Computed values

When NaIn3P2Se2 (P-4m2) is calculated with PBEsol, the elastic modulus C13 is 32.96 GPa, the elastic modulus C33 is 62.29 GPa, the elastic modulus C44 is 4.61 GPa, the isotropic Poisson ratio (VRH) is 0.387, the longitudinal wave velocity of the polycrystalline aggregate is 3.627 km/s and the polycrystalline shear wave velocity is 1.557 km/s.
When BaMg3Se4 (Pm-3m) is calculated with PBEsol, the CBM effective mass is 0.10 m0.
When LiBa4AuC2O10 (I-42m) is calculated with PBEsol, the ΔEf is -2.18 eV atom⁻¹.
We ran PBEsol on MgCd5S4TeSe (Cm) and found that its ΔEf is -0.68 eV atom⁻¹.
When Ti3Ni2Ga (P4/mmm) is calculated with MACE-MPA-0 (machine-learned potential), the compression modulus is 128 GPa.
We ran SCAN on SrAg2GeP (I4mm) and found that its density of states N(E) averaged over approximately EF ± 0.2 eV is 0.204 states/eV per atom.
When Zn3GaO4 (I-42m) is calculated with PBEsol, the electrical resistivity at 300 K is 17.6 μΩ cm.
When ordered Sc0.25In0.25Ga0.5N (P3m1) (under 3 GPa) is calculated with r²SCAN, the calculated VBM–CBM gap is 1.53 eV.
When HfNbGe2 (Imm2) is calculated with LDA, the ΔEf is -0.27 eV atom⁻¹.
We ran SOGGA on NiCoS2 (P-4m2) (remark: not the ground state) and found that its density of states N(E) averaged over approximately EF ± 0.2 eV is 1.123 states/eV per atom, its average electron speed at the Fermi level is 2.647 10⁵ m/s, its spin polarization near EF is 1.17 % and its maximum spin magnetic moment on a single atom is 0.830 μ_B.
We ran PBEsol on scandium tantalate (ScTaO4) (Cmmm) (remark: doubtful) and found that its CBM effective mass is 0.86 m0.
We ran MACE-MPA-0 (machine-learned potential) on L12 NbZn3 (Pm-3m) and found that its lowest optical phonon frequency at Γ (imaginary shown as negative) is 147.6 1/cm.
When tantalum nitride (TaN) (Cmcm) is calculated with rev-vdW-DF2, the density of states N(E) averaged over approximately EF ± 0.4 eV is 0.260 states/eV per atom.
We ran PBEsol on Ti2Cr (Cmcm) (+2.4% uniaxial deformation along [010], cell otherwise fixed) (remark: without LO-TO splitting) and found that its top zone-centre optical mode is 262 1/cm.
We ran HISS on TaNi6Sn (P4/mmm) (at the lattice parameters of TaPt6Sn) and found that its calculated VBM–CBM gap is 0.00 eV.
When ordered Mg0.25Cd0.5Zn0.25O (Imma) is calculated with r²SCAN, the CBM effective mass is 0.20 m0.
We ran PBEsol on Ir2In3 (P-3m1) and found that its density of states N(E) averaged over approximately EF ± 0.2 eV is 0.593 states/eV per atom, its G_VRH is 54.18 GPa, its Hill-averaged Young's modulus is 145.2 GPa, its elastic modulus C11 is 219.0 GPa, its elastic modulus C12 is 120.9 GPa and its elastic modulus C13 is 100.8 GPa.
We ran TM on Zr6HfAl (P-6m2) and found that its density of states N(E) averaged over approximately EF ± 0.2 eV is 0.792 states/eV per atom.
We ran N12 on ordered Cd0.25Zn0.75Se0.25Te0.75 (R3m) and found that its CBM effective mass is 0.08 m0.
We ran MS-PBEl on CuAl2-type NiZr2 and found that its density of states N(E) averaged over approximately EF ± 0.4 eV is 1.111 states/eV per atom.
When ordered In0.25Ga0.75As0.5Sb0.25P0.25 (Pm) is calculated with HSE06, the calculated VBM–CBM gap is 0.25 eV.
When V3Al (P4/mmm) ((100) biaxial strain, ε = -0.8%) is calculated with HSE06 (remark: without LO-TO splitting), the top zone-centre optical mode is 342 1/cm.
When RbHgBiBr5Cl (P1) is calculated with r²SCAN, the orientationally averaged electronic relative permittivity εr,∞ is 3.469 and the direction-averaged n(0) is 1.863.
We ran r2SCAN+D3(BJ) on Po3TeSe8 (P2/m) and found that its ρ_calc is 6.610 g/cc, its avg. NN distance rNN is 2.855 Å, its a-axis length is 6.965 Å, its lattice constant b is 4.024 Å, its unit-cell edge length c is 12.63 Å and its β angle of the conventional unit cell is 100.5 deg.
We ran HSE06 on LuRhH6 (R-3m) (at the lattice parameters of LaRhH6) and found that its lowest optical phonon frequency at Γ (imaginary shown as negative) is -385.7 1/cm.
We ran PET-OMat-S+D3(BJ) (machine-learned potential) on Ba4CaSe5 (I4/mmm) and found that its G_VRH is 23.03 GPa, its Hill-averaged Young's modulus is 57.94 GPa, its elastic modulus C11 is 68.79 GPa, its elastic modulus C12 is 38.15 GPa, its elastic modulus C13 is 12.59 GPa and its elastic modulus C33 is 94.59 GPa.
When Zr2Ti (I4/mmm) is calculated with HSE06, the density of states N(E) averaged over approximately EF ± 0.4 eV is 1.330 states/eV per atom.
When MnPt3Ga2 (P-3m1) is calculated with r²SCAN (remark: not the ground state), the density of states N(E) averaged over approximately EF ± 0.2 eV is 0.352 states/eV per atom, the spin polarization near EF is 2.56 % and the maximum spin magnetic moment on a single atom is 4.207 μ_B.
We ran PBEsol on NaCdSb (P4/nmm) and found that its cell volume per atom is 26.8 Å^3/atom.
We ran r²SCAN on Ba2Mg3In (R-3m) (at the lattice parameters of Ba2Mg3Al) and found that its lowest optical phonon frequency at Γ (imaginary shown as negative) is 79.65 1/cm.
When Mg2CdZnO4 (P-4m2) (at 6 GPa) is calculated with SCAN0, the calculated direct band gap is 3.979 eV.
We ran r²SCAN on V2WRu (Fm-3m) (at 3 GPa) and found that its a-axis length is 6.029 Å, its ρ_calc is 11.73 g/cc, its avg. NN distance rNN is 2.610 Å and its average of the 8 shortest interatomic distances from the Ru site is 2.610 Å.